When the point defect W$_{\mathrm{i}}$ in Mg$_{3}$CdTe$_{4}$ (P$\bar{4}$3m, no. 215) (atomically ordered alloy) is calculated with hybrid DFT (HSE06) (remark: a lower state may be missing; spin-orbit coupling matters here, and is left out; less sure for a partly filled d or f shell; a charge may not be stable; the host's gap may be too narrow; this method missed its lab check), the (2+/+) double donor level above the valence band is 1.48 eV, the (2+/+) double donor level below the conduction band is 1.27 eV, the (+/0) donor level above the valence band is 1.71 eV and the (+/0) donor level below the conduction band is 1.04 eV.

When the Al(CH$_{3}$)F* → Al(CH$_{3}$)* + F* step on Al-terminated D0₂₃-ZrAl$_{3}$(110) is calculated with harmonic transition-state theory on rev-vdW-DF2 (remark: this method missed its lab check on barriers), the log10 k$_{fwd}$ (s⁻¹) at 200 °C is 8.5, the log10 k$_{fwd}$ (s⁻¹) at 300 °C is 9.3, the log10 k$_{fwd}$ (s⁻¹) at 400 °C is 9.9 and the common logarithm of the rate constant of the back reaction in s⁻¹ per site, at 300 °C and unit coverages is 10.7.

When Al(CH$_{3}$CH(CH$_{2}$)CH$_{3}$)2Cl on the Al termination of Ni$_{2}$Al$_{3}$(10$\bar{1}$1) is calculated with detailed balance with unit sticking on r²SCAN+rVV10//rev-vdW-DF2 (remark: the same calculation in rev-vdW-DF2 missed its lab check on binding energies), the log10 k$_{des}$ (s⁻¹) at 200 °C is -3.5, the log10 k$_{des}$ (s⁻¹) at 300 °C is 0.3 and the log10 k$_{des}$ (s⁻¹) at 400 °C is 2.9.

We ran hybrid DFT (HSE06) on Ga$_{\mathrm{Si}}$-S$_{\mathrm{Si}}$ in c-Si (total magnetic moment 0 μB for q = +1 and 1 μB for q = 0) (remark: such values missed their lab check) and found that its luminescence band width at 0 K for capture of an electron by the defect with charge +1 is 0.06 eV and its emission linewidth at 0 K for hole capture by the 0 charge state is 0.07 eV.

When a vacancy of S in zinc-blende ZnS (F-43m) (charge +2, atom: Zn with 3 S at 2.25 Å, 2.9 Å from the defect) is calculated with HSE06 ΔSCF on r²SCAN geometries (remark: such values missed their lab check, which had only other elements), the Zn 2p core-level shift relative to the perfect crystal is 1.42 eV.

We ran optB88-vdW//rev-vdW-DF2 on the reaction CH3OH* → CH2OH* + H* on Rh(211) precovered with 1.7 (MeCp) per nm² (1.78 nm² cell) (remark: not checked against measurements; the layer has a lower arrangement that the search missed) and found that its surface reaction energy ΔE, each adsorbate in its own cell is -0.26 eV.

When GaN with dual cation substitution by Li (8.33%) and P (8.33%) in the layered-hexagonal (h-BN-type) phase, layers held planar (unstressed, disorder represented by a single Ga$_{40}$Li$_{4}$P$_{4}$N$_{48}$ quasirandom cell) is calculated with r²SCAN+rVV10, the effective coordination number of gallium is 3.7, the mean interatomic distance from Ga to its bonded neighbors is 1.947 angstrom, the effective coordination number of lithium is 3.6, the mean interatomic distance from Li to its bonded neighbors is 2.013 angstrom, the effective coordination number of phosphorus is 3.8 and the mean interatomic distance from P to its bonded neighbors is 1.704 angstrom.

We ran r²SCAN on r²SCAN+rVV10 geometries on a C atom (bonded to 3 H and In; one of 2 alike) of intact adsorbed InMe2(OiPr) on α-cristobalite SiO2(101) with 4.9 single silanols per nm² (coverage 0.61 per nm²) (remark: at best metastable, as a reacted form is lower) and found that its atoms-in-molecules (AIM) charge on C in the ground state is -0.43 e, its q$_{Bader}$(C) with the core hole (hole charge included) is -1.23 e, its core-hole-induced increase in the adsorbate's Bader electron count (overestimates CT) is 0.07 and its max–min spread in initial-state C 1s chemical shifts among like atoms is 0.15 eV.

We ran r²SCAN+rVV10//rev-vdW-DF2 on Cl elimination from adsorbed SiHCl$_{3}$ to adsorbed SiHCl$_{2}$ on Si-terminated Mo$_{3}$Si(110) already carrying 8.9 Cl/nm² (periodic surface cell of 1.35 square nanometres) (remark: the same calculation in rev-vdW-DF2 missed its lab check on clean surfaces' barriers; the saddle has no imaginary mode on a rigid slab; the surface itself rearranges; the layer rearranges into a higher form than its reference, and a lower one may exist; DFT didn't follow the whole path; the saddle is mainly another motion than the bond's breaking; it binds differently on the clean surface; the clean surface's value is doubtful) and found that its ΔΔE_TS (covered − clean, each vs. gas phase) is 3.65 eV.

When Ge$_{\mathrm{C}}$-C$_{\mathrm{i}}$ in C (Fd$\bar{3}$m, no. 227) (ground-state structure at each charge state q) is calculated with DD-r²SCAN, the P$_{min}$ (q = -1, E$_{F}$ at VBM), lowest principal value of the elastic dipole tensor P$_{ij}$ (P > 0 for expansion) is 37.9 eV, the intermediate principal value of the elastic dipole tensor (positive = expansive) for charge state -1, Fermi level at the VBM is 49.6 eV and the P$_{max}$(q = -1, E$_{F}$ = E$_{VBM}$), largest eigenvalue of the elastic dipole tensor (positive = expansion) is 99.6 eV.

When a Ti atom (bonded to 4 O, and to O of the surface) of intact adsorbed Ti(OEt)4 on hydroxyl-terminated α-Al$_{2}$O$_{3}$(0001) at a bridging OH coverage of 15.3 nm⁻² (adsorption density 0.73 nm⁻²) is calculated with HSE06 ΔSCF on r²SCAN+rVV10 geometries (remark: its lab check passed, but had no case like this; its calibration, in a metal, may not carry over; less sure, as electrons probably drifted into a level that the hole pulls down; less sure for a transition metal in a compound), the Ti 2p3/2 binding energy (referenced to the vacuum level of the adsorbate-free surface, calibrated to one measured line) is 462.38 eV.

When a Zn atom (bonded to 4 O; 3.43 Å from the defect) at interstitial H (charge -1; as H on metal; nearest metals Zn at 1.6 Å, Zn at 1.7 Å, Zn at 2.0 Å, Zn at 2.7 Å and Zn at 3.4 Å) in amorphous Ga-Zn oxide (Ga:Zn = 1:2) is calculated with DFT (r2SCAN) (remark: such values missed their lab check; a learned potential made the glass; usually not the lowest form at this charge), the nuclear quadrupole coupling constant C_Q of ⁶⁷Zn is 20.7 MHz and the EFG asymmetry parameter η is 0.63.

When SiH$_{3}$Br on Si-terminated HfSi(210) (b < c < a setting) is calculated with rev-vdW-DF2 (remark: this method missed its lab check on binding energies; some starts fell apart, so it may be short-lived), the free energy of adsorption with harmonic vibrational contributions at 200 °C and 10 Pa is -0.53 eV, the free energy of adsorption with harmonic vibrational contributions at 300 °C and 10 Pa is -0.28 eV and the free energy of adsorption with harmonic vibrational contributions at 400 °C and 10 Pa is -0.02 eV.

We ran DFT (r2SCAN) on an ordered alloy with Si substituting for 1 of 8 As atoms in GaAs (F$\bar{4}$3m, no. 216) (electrically neutral F$\bar{4}$3m cell of Ga$_{8}$As$_{7}$Si, shear loading along [11$\bar{2}$] on (111), fully relaxed apart from the imposed shear) and found that its normal strain ε$_{n}$ across the shear plane at γ = 42% is -1.6 %.

When the reaction SiH3N(CH3)2* → N(CH3)2* + SiH3* on Ru/Si-terminated CsCl-type RuSi(110) precovered with 6.2 CO per nm² (periodic surface cell of 0.97 square nanometres) is calculated with rev-vdW-DF2 (remark: this method missed its lab check on clean surfaces' barriers; the surface itself rearranges; no saddle was found on the path), the maximum energy along the proposed reaction path, relative to the gas-phase reactant is -0.79 eV and the shift in the gas-referenced energy maximum of the proposed path relative to the clean surface is 0.21 eV.

When Sn on Zn's site in ZnTe (F-43m) (in its lowest form at each charge) is calculated with DD-r²SCAN (remark: not checked against measurements), the defect relaxation volume in charge state +1 at E$_{F}$ = E$_{VBM}$ is 25.7 Å^3, the V$_{rel}$ (q = +1, E$_{F}$ = CBM) is 42.6 Å^3, the ∂E^f/∂ε$_{biax}$, (001) plane, tensile ε > 0, q = +1, E$_{F}$ = VBM is -75 meV/% and the slope of defect formation energy vs. tensile strain, uniaxial stress along [110], charge +1, Fermi level at the valence band edge is -37 meV/%.